Computed values

- SnIn2Te4 (R-3m): rVV10 density of states N(E) averaged over approximately EF ± 0.2 eV 0.360 states/eV per atom
- Mo3B4 (Immm): r2SCAN meta-GGA (remark: without LO-TO splitting) highest-frequency Γ mode without LO–TO splitting 773 1/cm